Crystal & Symmetry & Functional & Calculated bandgap [eV] \\
\hline
Rb₈Li₈Mg₇RuO₁₆ & #8 & HSE06 & 2.74 \\